Calculated properties

heavily tellurium-doped AlP (F-43m, 1.5×10²¹ dopant atoms/cm³ on 6.25% of the phosphorus sites), neutral dopants on a regular lattice, r2SCAN cell of the dopant-free crystal, SOC off
functional: LAK on r2SCAN geometries
remark: not checked against measurements
computed undoped band-gap energy E$_{g0}$: 2.399 eV

cubic SrTiO3 (Pm-3m) with Cl on 4.17% of the O sites (2.1×10²¹ cm⁻³), periodic array of neutral dopants, at the undoped r2SCAN lattice, no spin-orbit coupling
functional: HSE06 on r2SCAN geometries
remark: not checked against measurements
computed undoped band-gap energy E$_{g0}$: 3.307 eV

GaN (P63mc) with Ca on 6.25% of the Ga sites (2.7×10²¹ cm⁻³), periodic array of neutral dopants, at the undoped r2SCAN lattice, no spin-orbit coupling
functional: DFT-r2SCAN
remark: not checked against measurements
computed undoped band-gap energy E$_{g0}$: 2.327 eV

cubic BN (F-43m) with C on 6.25% of the N sites (5.3×10²¹ cm⁻³), periodic array of neutral dopants, at the undoped r2SCAN lattice, no spin-orbit coupling
functional: TASK on r2SCAN geometries
remark: not checked against measurements
computed undoped band-gap energy E$_{g0}$: 5.445 eV

heavily P-doped γ-InSe (R3m), [P] = 1.1×10²¹ cm⁻³ (6.25% of Se sites), 3D bulk layered phase, charge-neutral ordered dopants, site bonded to 3 In, lower half of its layer along z, undoped r2SCAN+rVV10 cell, 3m dopant site, no spin-orbit
functional: HSE06 on r2SCAN+rVV10 geometries
remark: not checked against measurements
computed undoped band-gap energy E$_{g0}$: 1.119 eV

InGaZnO4 (R3m) with Hf on 4% of the In sites (4.9×10²⁰ cm⁻³), crystal with Ga and Zn in separate layers, periodic array of neutral dopants, at the undoped r2SCAN lattice, site symmetry 3m, no spin-orbit coupling
functional: TASK on r2SCAN geometries
remark: not checked against measurements
computed undoped band-gap energy E$_{g0}$: 2.669 eV

Si_In-substituted γ-InSe (R3m) at an Si fraction of 2% on the In site, 3.4×10²⁰ cm⁻³, bulk layered, fixed cell of the undoped crystal (r2SCAN+rVV10), periodic neutral dopants, lower-half site (along z) with 3 Se and 1 In nearest neighbors, 3m site, SOC excluded
functional: r2SCAN on r2SCAN+rVV10 geometries
remark: not checked against measurements
computed undoped band-gap energy E$_{g0}$: 0.812 eV

2H-MoSe$_{2}$ (space group P63/mmc) with Br replacing 2.08% of the Se atoms (6.7×10²⁰ cm⁻³), bulk layered host at its undoped r2SCAN+rVV10 lattice constants, regularly spaced neutral dopants, without spin-orbit effects
functional: TASK on r2SCAN+rVV10 geometries
remark: not checked against measurements
computed undoped band-gap energy E$_{g0}$: 1.223 eV

Cl-substituted anatase TiO$_{2}$ (I41/amd) ([Cl] = 1.8×10²¹ cm⁻³, 3.12% of O sites), periodic array of neutral dopants, undoped r2SCAN lattice, site symmetry m, no SOC
functional: TASK on r2SCAN geometries
remark: not checked against measurements
computed undoped band-gap energy E$_{g0}$: 2.994 eV

InGaZnO$_{4}$ in the R3m structure with 11.1% La occupancy of the In positions (dopant density 1.4×10²¹ cm⁻³), Ga/Zn layer-ordered crystal, periodic neutral dopants, pristine r2SCAN cell, no SOC
functional: LAK on r2SCAN geometries
remark: not checked against measurements
computed undoped band-gap energy E$_{g0}$: 1.981 eV
computed E$_{g}$ between filled and empty bands (doped supercell, sampled k-points): 2.141 eV

Mg-substituted InAlP$_{2}$ (P-4m2, 12.5% of the In sublattice, dopant concentration 1.4×10²¹ cm⁻³), ordered alloy, neutral dopants in a periodic supercell, undoped r2SCAN lattice parameters, without SOC
functional: TASK on r2SCAN geometries
remark: not checked against measurements; the band edge that is followed isn't the host's outermost in this method
computed undoped band-gap energy E$_{g0}$: 2.574 eV

InGaZnO$_{4}$ in the R3m structure with 2.78% S occupancy of the O positions (dopant density 1.4×10²¹ cm⁻³), layered host with Ga and Zn in separate planes, neutral periodic dopants, site surrounded by 1 Ga and 3 Zn, undoped r2SCAN lattice kept, Wyckoff site symmetry m, no SOC
functional: DFT-r2SCAN
remark: not checked against measurements
computed undoped band-gap energy E$_{g0}$: 1.749 eV

heavily magnesium-doped GaSb (F-43m, 1.1×10²¹ dopant atoms/cm³ on 6.25% of the gallium sites), without spin-orbit coupling, r2SCAN+rVV10 cell size and shape kept as before doping, periodically spaced neutral dopants
functional: DFT-r2SCAN
remark: not checked against measurements
computed undoped band-gap energy E$_{g0}$: 0.505 eV

α-Ga2O3 (R-3c) with Ce on 3.12% of the Ga sites (1.3×10²¹ cm⁻³), periodic array of neutral dopants, at the undoped r2SCAN lattice, no spin-orbit coupling
functional: HSE06 on r2SCAN geometries
remark: not checked against measurements
computed undoped band-gap energy E$_{g0}$: 4.616 eV
computed E$_{g}$ between filled and empty bands (doped supercell, sampled k-points): 1.037 eV

heavily sulfur-doped SiGe (F-43m, 1.5×10²¹ dopant atoms/cm³ on 6.25% of the germanium sites), ordered alloy, neutral dopants in a periodic supercell, undoped r2SCAN lattice parameters, without SOC
functional: LAK on r2SCAN geometries
remark: not checked against measurements
computed undoped band-gap energy E$_{g0}$: 1.112 eV

Pmc21 MgZnO$_{2}$ doped with 1.3×10^21 cm^-3 Ce on Mg sites (6.25% substitution), ordered alloy, neutral dopants in a periodic supercell, undoped r2SCAN lattice parameters, without SOC
functional: HSE06 on r2SCAN geometries
remark: not checked against measurements
computed undoped band-gap energy E$_{g0}$: 3.844 eV

β-Ga2O3 (C2/m) with Pb on 8.33% of the Ga sites (3.2×10²¹ cm⁻³), periodic array of neutral dopants, site beside 6 O, at the undoped r2SCAN lattice, site symmetry m, no spin-orbit coupling
functional: HSE06 on r2SCAN geometries
remark: not checked against measurements
computed undoped band-gap energy E$_{g0}$: 4.151 eV
computed E$_{g}$ between filled and empty bands (doped supercell, sampled k-points): 0.361 eV

bulk GaSb (F-43m) in which 3.12% of the antimony sites are occupied by nitrogen (impurity density 5.5×10²⁰ cm⁻³), without spin-orbit coupling, r2SCAN+rVV10 cell size and shape kept as before doping, periodically spaced neutral dopants
functional: LAK on r2SCAN geometries
remark: not checked against measurements
computed undoped band-gap energy E$_{g0}$: 0.762 eV

2H-MoSe2 (P63/mmc) with F on 6.25% of the Se sites (2.0×10²¹ cm⁻³), bulk layered crystal, periodic array of neutral dopants, at the undoped r2SCAN+rVV10 lattice, site symmetry m, no spin-orbit coupling
functional: HSE06 on r2SCAN+rVV10 geometries
remark: not checked against measurements
computed undoped band-gap energy E$_{g0}$: 1.387 eV

F-43m 3C-SiC with S impurities filling 3.12% of the Si sites (N_S = 1.5×10²¹ cm⁻³), periodically repeated neutral impurity with 3m point symmetry, at the pure host's r2SCAN lattice constants, SOC not included
functional: HSE06 on r2SCAN geometries
remark: not checked against measurements
computed undoped band-gap energy E$_{g0}$: 2.223 eV

rutile-phase GeO$_{2}$ (space group P42/mnm) with 2.08% of the O atoms replaced by H (1.5×10²¹ cm⁻³), neutral dopants on a regular lattice, r2SCAN cell of the dopant-free crystal, SOC off
functional: LAK on r2SCAN geometries
remark: not checked against measurements
computed undoped band-gap energy E$_{g0}$: 2.870 eV

R3m InGaZnO$_{4}$ with Nb substituted for 6.25% of the In atoms (7.7×10²⁰ cm⁻³), Ga, Zn in separate layers, ordered array of neutral dopants, undoped-host r2SCAN cell, site point group 3m, SOC off
functional: TASK on r2SCAN geometries
remark: not checked against measurements
computed undoped band-gap energy E$_{g0}$: 2.672 eV

Te-doped diamond (Fd-3m) with [Te] = 1.4×10²¹ cm⁻³ (0.781 at.% on C sites), periodically repeated neutral impurity with 3m point symmetry, at the pure host's r2SCAN lattice constants, SOC not included
functional: LAK on r2SCAN geometries
remark: not checked against measurements
computed undoped band-gap energy E$_{g0}$: 4.749 eV

InAlP2 (P-4m2) with Ge on 1.56% of the P sites (3.4×10²⁰ cm⁻³), ordered alloy, periodic array of neutral dopants, at the undoped r2SCAN lattice, no spin-orbit coupling
functional: DFT-r2SCAN
remark: not checked against measurements
computed undoped band-gap energy E$_{g0}$: 1.920 eV

InAlP$_{2}$:Mg (P-4m2, [Mg] = 6.8×10²⁰ cm⁻³, 6.25% of In sites), ordered alloy, neutral dopants in a periodic supercell, undoped r2SCAN lattice parameters, without SOC
functional: TASK on r2SCAN geometries
remark: not checked against measurements; the band edge that is followed isn't the host's outermost in this method
computed undoped band-gap energy E$_{g0}$: 2.574 eV

H_O-doped α-Ga$_{2}$O$_{3}$ (R-3c) at 4.17% O-site occupancy (2.6×10^21 cm^-3), neutral dopants on a regular lattice, r2SCAN cell of the dopant-free crystal, SOC off
functional: HSE06 on r2SCAN geometries
remark: not checked against measurements
computed undoped band-gap energy E$_{g0}$: 4.616 eV

bulk InSb (F-43m) in which 3.12% of the antimony sites are occupied by nitrogen (impurity density 4.5×10²⁰ cm⁻³), without spin-orbit coupling, r2SCAN+rVV10 cell size and shape kept as before doping, periodically spaced neutral dopants
functional: LAK on r2SCAN geometries
remark: not checked against measurements
computed undoped band-gap energy E$_{g0}$: 0.349 eV

bulk GaAs (F-43m) in which 3.12% of the gallium sites are occupied by boron (impurity density 6.9×10²⁰ cm⁻³), neutral dopants on a regular lattice, r2SCAN cell of the dopant-free crystal, SOC off
functional: DFT-r2SCAN
remark: not checked against measurements
computed undoped band-gap energy E$_{g0}$: 0.926 eV
computed E$_{g}$ between filled and empty bands (doped supercell, sampled k-points): 0.820 eV